LiGaSn2O6 (space group R3)
functional: r²SCAN
directional harmonic mean hole mass ⟨1/mh*⟩⁻¹: 1.906 m_0

CdBe2S2Se (space group C222, orthorhombic)
functional: GGA-PBEsol
volume per atom: 16.6 Å^3/atom

LaYCu2O4 (space group P-3m1, trigonal)
functional: GGA-PBEsol
volume per atom: 16.4 Å^3/atom

In3Te4 (space group R-3m, rhombohedral)
functional: r²SCAN+D3(BJ)
volume per atom: 31.0 Å^3/atom